Benchmark for NiVO3 (P-1)

Curie-Weiss temperature: calculated: r²SCAN -51 K | expt.: -129.5 K (triclinic distorted ilmenite, dc susceptibility)
Néel temperature: calculated: r²SCAN 211 K | expt.: 153 K (triclinic distorted corundum)